{"compound": "CaCsCO₃F", "space_group": "P-6m2", "system": "constrained to the CsPbCO₃F lattice", "method": "DFT-LDA", "mean electronic relative permittivity": 2.554, "long-wavelength refractive index (mean over directions)": 1.598, "birefringence (extraordinary less ordinary index)": -0.120}
{"compound": "InAlN2", "space_group": "P-4m2", "system": "at 1.5 GPa", "method": "GGA-PBEsol", "remark": "doubtful", "mean electronic relative permittivity": 6.327, "mean lattice thermal conductivity at 300 K [W/(m K)]": 108.5, "lattice thermal conductivity across the c axis at 300 K [W/(m K)]": 122.4, "lattice thermal conductivity along the c axis at 300 K [W/(m K)]": 80.62, "mean lattice thermal conductivity at 300 K with a single isotope of each element [W/(m K)]": 109.8, "long-wavelength refractive index (mean over directions)": 2.515}
{"compound": "Mg₄CsPAs₂", "space_group": "P4/mmm", "system": "at a pressure of 4.5 GPa", "method": "r²SCAN+D3(BJ)", "remark": "doubtful", "mean electronic relative permittivity": 6.722, "long-wavelength refractive index (mean over directions)": 2.593}
{"compound": "RbKZn2F6", "space_group": "Fm-3m", "method": "GGA-PBEsol", "mean electronic relative permittivity": 2.481, "mean lattice thermal conductivity at 300 K [W/(m K)]": 2.228, "mean lattice thermal conductivity at 300 K with a single isotope of each element [W/(m K)]": 2.233, "long-wavelength refractive index (mean over directions)": 1.575, "birefringence (extraordinary less ordinary index)": 0.000}
{"compound": "K₃H₃Br₂ClI₃", "space_group": "P1", "method": "r2SCAN meta-GGA", "mean electronic relative permittivity": 2.520, "long-wavelength refractive index (mean over directions)": 1.588}
{"compound": "Zr2TiSiO8", "space_group": "C222", "method": "GGA-PBEsol", "mean electronic relative permittivity": 4.855, "long-wavelength refractive index (mean over directions)": 2.204}
{"compound": "Al₂Au₂Se₃Te", "space_group": "C2", "method": "r²SCAN+D3(BJ)-ATM", "mean electronic relative permittivity": 8.072, "long-wavelength refractive index (mean over directions)": 2.841}
{"compound": "Zn₃CdSSe₃", "space_group": "P3m1", "method": "GGA-PBEsol", "remark": "doubtful", "mean electronic relative permittivity": 7.179, "long-wavelength refractive index (mean over directions)": 2.679}
{"compound": "SrTiF6", "space_group": "R-3m", "method": "DFT-LDA", "mean electronic relative permittivity": 2.696, "long-wavelength refractive index (mean over directions)": 1.642, "birefringence (extraordinary less ordinary index)": 0.046}
{"compound": "AuZnKSe₂", "space_group": "Cmme", "method": "GGA-PBEsol", "remark": "doubtful", "mean electronic relative permittivity": 6.566, "long-wavelength refractive index (mean over directions)": 2.562}
{"compound": "K₄CsF₅", "space_group": "C2/m", "method": "GGA-PBEsol", "mean electronic relative permittivity": 2.130, "long-wavelength refractive index (mean over directions)": 1.459}
{"compound": "SrNiSeO6", "space_group": "P312", "system": "at 6 GPa", "method": "DFT-LDA", "remark": "doubtful", "mean electronic relative permittivity": 5.771, "long-wavelength refractive index (mean over directions)": 2.402}